{"formula": "Pb3GeSe4", "sg": "P4/mmm, no. 123", "case": "at the lattice parameters of Pb3SnSe4", "xc": "DFT (r2SCAN)", "mean distance to the closest neighbouring atom [angstrom]": 2.976, "average of the 6 shortest interatomic distances from the Ge site [angstrom]": 3.010}
{"formula": "TiPdNiAl", "sg": "F-43m, no. 216", "xc": "DFT-PBEsol", "elastic stiffness c44 [GPa]": 78.00, "intraband plasma frequency ω_p (isotropic average) [eV]": 4.058, "orientationally averaged ρλ figure of merit [10⁻¹⁶ Ω m²]": 9.805, "ν (Hill average)": 0.381, "speed of sound (longitudinal, polycrystalline) [km/s]": 5.699, "polycrystalline shear wave velocity [km/s]": 2.500}
{"formula": "TiHfSi2", "sg": "Pmc21", "case": "on the lattice of TiNbSi2", "xc": "optB86b-vdW", "average DOS within approximately ±0.2 eV of the Fermi level [states/eV per atom]": 0.250}
{"formula": "CuZr2N", "sg": "R-3m, no. 166", "xc": "PET-OMat-S (machine-learned potential)", "bulk elastic modulus [GPa]": 132}
{"formula": "CdZn2In2O6", "sg": "R3m, no. 160", "case": "under biaxial strain of -1.5% in the (11-20) plane", "xc": "SevenNet-0 (machine-learned potential)", "E_strain [meV/atom]": 3.027, "direction-averaged in-plane stress σ_ip (positive for tension) [GPa]": -2.280}
{"formula": "SrNaN", "sg": "I4mm, no. 107", "xc": "DFT-PBEsol", "enthalpy of formation [eV per atom]": 0.22}
{"formula": "HfTi3S8", "sg": "R-3m, no. 166", "xc": "PET-OMAD-S (machine-learned potential)", "atomic volume [Å³ per atom]": 19.4}
{"formula": "Rb2TiF4Cl2", "sg": "C2/m, no. 12", "xc": "hybrid DFT (HSE06)", "min. optical phonon freq. at Γ (imag. as negative) [1/cm]": 38.32}
{"formula": "ZrTi2PtO", "sg": "I4/mcm, no. 140", "xc": "SevenNet-l3i5 (machine-learned potential)", "enthalpy of formation [eV per atom]": -1.45}
{"formula": "GaAl2PAs2", "sg": "P3m1, no. 156", "xc": "PET-OMAD-S (machine-learned potential)", "bulk elastic modulus [GPa]": 71}
{"formula": "Pd6InSb", "sg": "P-6m2", "xc": "PET-OMat-S (machine-learned potential)", "elastic stiffness c44 [GPa]": 29.11, "ν (Hill average)": 0.370, "speed of sound (longitudinal, polycrystalline) [km/s]": 4.267, "polycrystalline shear wave velocity [km/s]": 1.940, "Debye temperature (elastic) [K]": 255.8}
{"formula": "Ba2CoGa", "sg": "R3m, no. 160", "case": "under uniaxial strain of -0.5% in the [11-20] direction", "xc": "DFT (r2SCAN)", "average DOS within approximately ±0.2 eV of the Fermi level [states/eV per atom]": 1.192, "E_strain [meV/atom]": 0.024, "longitudinal stress in uniaxial tension (+) or compression (−) [GPa]": -0.059}
{"formula": "CaTiCu2Ge", "sg": "I-4m2, no. 119", "xc": "DFT-PBEsol", "enthalpy of formation [eV per atom]": -0.25}
{"formula": "Nb3SeS5", "sg": "R3, no. 146", "xc": "rev-vdW-DF2", "remark": "doubtful: it includes the strain energy of another functional's geometry", "enthalpy of formation [eV per atom]": -1.09}
{"formula": "cubic AlPt3", "xc": "hybrid DFT (HSE06)", "atomic volume [Å³ per atom]": 14.6}
{"formula": "Sn2TaSe4Te2", "sg": "C2/m, no. 12", "xc": "HSE06+D3(BJ)", "atomic volume [Å³ per atom]": 25.5}
{"formula": "NaLiO", "sg": "Cmmm, no. 65", "xc": "hybrid DFT (HSE06)", "maximum phonon frequency at Γ (simulation cell) [1/cm]": 632.4}
{"formula": "MgCdBe4Te6", "sg": "P3m1", "xc": "SevenNet-0 (machine-learned potential)", "bulk elastic modulus [GPa]": 45}
{"formula": "BaSr2Al2MoO9", "sg": "P-3m1, no. 164", "xc": "DFT-PBEsol", "average ε_∞": 5.150, "directionally averaged long-wavelength refractive index": 2.269}
{"formula": "LaYV2O8", "sg": "I-4m2, no. 119", "xc": "AM05", "CBM effective mass [mₑ]": 1.13}
{"formula": "Sr2PbS3", "sg": "P-3m1, no. 164", "xc": "DFT (r2SCAN)", "remark": "without LO-TO splitting", "highest-frequency Γ mode without LO–TO splitting [1/cm]": 259}
{"formula": "SrHfN2", "sg": "P4/nmm, no. 129", "xc": "DFT (r2SCAN)", "crystallographic density D_x [g/cm³]": 7.349, "mean distance to the closest neighbouring atom [angstrom]": 2.166, "cell parameter a [angstrom]": 4.020, "length of lattice vector c [angstrom]": 8.226, "average of the 5 shortest interatomic distances from the Hf site [angstrom]": 2.117}
{"formula": "SrHgC2O6", "sg": "R-3, no. 148", "xc": "hybrid DFT (HSE06)", "atomic volume [Å³ per atom]": 13.5}
{"formula": "SrMg2As2", "sg": "I4/mmm, no. 139", "xc": "DFT-PBEsol", "bulk elastic modulus [GPa]": 45}
{"formula": "Si4C3Ge", "sg": "P-43m, no. 215", "xc": "hybrid DFT (HSE06)", "calculated energy band gap [eV]": 0.00}
{"formula": "Hf2RhNi", "sg": "P4/mmm, no. 123", "xc": "PET-OMat-S (machine-learned potential)", "elastic stiffness c44 [GPa]": 48.16, "ν (Hill average)": 0.437}
{"formula": "LaAlIn2O6", "sg": "R-3, no. 148", "xc": "TM", "remark": "doubtful", "hole effective mass (harmonic mean over directions) [mₑ]": 1.924}
{"formula": "hafnium disilicide (HfSi2)", "sg": "P6_222, no. 180", "xc": "hybrid DFT (HSE06)", "remark": "without LO-TO splitting", "highest-frequency Γ mode without LO–TO splitting [1/cm]": 358}
{"formula": "SnMoTe4", "sg": "P-6m2, no. 187", "xc": "hybrid DFT (HSE06)", "average DOS within approximately ±0.2 eV of the Fermi level [states/eV per atom]": 0.283}
{"formula": "BaMg4Pb2Si", "sg": "P4/mmm", "xc": "hybrid DFT (HSE06)", "remark": "without LO-TO splitting", "highest-frequency Γ mode without LO–TO splitting [1/cm]": 267}
{"formula": "HfTiIr4Zn2", "sg": "P4/mmm", "xc": "MS-B86bl", "average DOS within approximately ±0.2 eV of the Fermi level [states/eV per atom]": 0.112}
{"formula": "Sc2SbBi", "sg": "P6_3/mmc, no. 194", "case": "P = 1.5 GPa", "xc": "TM", "average DOS within approximately ±0.2 eV of the Fermi level [states/eV per atom]": 0.230}